Computed values

compound; space group; case; method; remark; result
monoclinic HfO₂; P2₁/c; interstitial Li complexed with a substitutional Mg impurity at the Hf site, charge -1, atom: Li with 5 O at 1.90 to 2.07 Å, 1 Mg at 2.30 Å and 1 Hf at 2.71 Å, part of the defect; HSE06 ΔSCF on r2SCAN geometries; such values missed their lab check, which had only other elements; Li 1s XPS chemical shift vs. Li on the Hf site (q = -3) 0.47 eV
wurtzite GaN; P63mc; Li on Ga's site next to interstitial F, charge -1, atom: Li with 1 F at 1.75 Å, 3 N at 1.95 to 2.03 Å and 3 Ga at 2.66 to 2.72 Å, part of the defect; r2SCAN ΔSCF; such values missed their lab check, which had only other elements; "Li 1s XPS chemical shift vs. Li on the Ga site (q = -2) 0.88 eV; Li 1s initial-state CLS vs. Li_Ga (q = -2) 0.92 eV; Li 1s XPS shift due to final-state effects (referenced to lithium substituting for gallium in the -2 charge state) -0.04 eV"
beta-Ga2O3; C2/m; Li on Ga's site next to S on O's site, charge 0, on the Ga site with 4 O at 1.84 to 1.87 Å and the O site with 3 Ga at 1.84 to 1.94 Å, atom: Li with 4 O at 1.81 to 2.34 Å, 1 S at 2.52 Å and 1 Ga at 2.58 Å, part of the defect; PBEsol ΔSCF on r2SCAN geometries; such values missed their lab check, which had only other elements; Li 1s XPS chemical shift vs. Li on the Ga site (q = -2) 0.88 eV
Ge-I; -; interstitial Li complexed with Si on a lattice site, at the measured lattice, charge +1, atom: Li with 9 Ge at 2.53 to 2.85 Å and 1 Si at 2.86 Å, part of the defect; PBEsol ΔSCF on r2SCAN geometries; "such values missed their lab check, which had only other elements; one k-point can split like atoms by about 0.3 eV"; Li 1s BE shift referenced to the Li_i defect with charge +1 -0.02 eV